First-principles data

[r²SCAN] BiS3Sb3Te3 in No. 6 (remark: doubtful: it includes the strain energy of another functional's geometry): ΔE_mix vs. P21/m BiSb3S6 and P21/m BiSb3Te6 = 30.80 meV/atom
[PBEsol] Bi2S3Sb6Te9 in No. 6 (remark: doubtful: the cell and its end members may not have kept one structure): ΔE_mix vs. P21/m BiSb3S6 and P21/m BiSb3Te6 = 15.96 meV/atom